{"compound": "zirconium tetrabromide (ZrBr4)", "space_group": "P2/c", "method": "HSE06@PBE", "computed energy gap [eV]": 4.12}
{"compound": "AlFeLa2O6", "space_group": "R-3", "system": "neutral Fe on the La site, 40-atom supercell", "method": "B3LYP", "remark": "not the ground state", "computed largest gap near E_F [eV]": 3.084, "computed E_LUMO − E_HOMO [eV]": 3.084, "cell spin magnetic moment [Bohr magnetons]": 25, "maximum local spin moment [Bohr magnetons]": 4.006}
{"compound": "KMgN2Sc", "space_group": "P-4m2", "method": "HSE06", "computed largest gap near E_F [eV]": 2.498, "computed E_LUMO − E_HOMO [eV]": 2.498}
{"compound": "tetragonal tungstic oxide", "space_group": "P4/ncc", "system": "W-site Nb, on 1 of 8 sublattice sites", "method": "PBEsol", "cell parameter a [Å]": 5.360, "c [Å]": 7.838, "average nearest-neighbor distance at the 6-coordinate dopant site [Å]": 1.976, "per-atom volume change ΔV/V_0 [%]": 3.521}